formula & functional & remark & W_sep [J/m2] & work of adhesion (capped at twice the metal surface energy) [J/m2] & Young contact angle θY [deg] \\
\hline
LaOBr(001)/Al(001) interface & r2SCAN+rVV10 & this method failed a lab check: a work of adhesion's change between two substrates & 0.24 & 0.24 & 143 \\